{"compound": "aluminum zirconium tantalum oxide AlZrTaO₆", "space_group": "P4₂nm", "system": "neutral vacancy on the Ta sublattice, 36-atom cell, from the pure elements", "method": "GAM", "remark": "doubtful: it includes the strain energy of another functional's geometry", "E_form [eV]": 14.96}
{"compound": "AgAsS", "space_group": "Pnma", "system": "neutral vacancy on the S sublattice, 48-atom cell, from the pure elements", "method": "PET-MAD-S 1.6 (machine-learned potential)", "E_form [eV]": 1.11}
{"compound": "InGa₆AsSb₆", "space_group": "P1", "system": "neutral vacancy on the Ga sublattice (site 3 of 6), 42-atom cell, from the pure elements", "method": "rMS-RPBEl", "remark": "doubtful: it includes the strain energy of another functional's geometry", "E_form [eV]": 2.15}
{"compound": "312 MAX phase Hf₃C₂Sn", "system": "neutral vacancy on the Sn sublattice, 36-atom cell, from the pure elements", "method": "DFT-PBEsol", "E_form [eV]": 2.85}